Simulation summary

Formula, Space group, Functional, Volume [Å^3/atom]
NaSbSe2, "C2/c, No. 15", HSE06, 27.6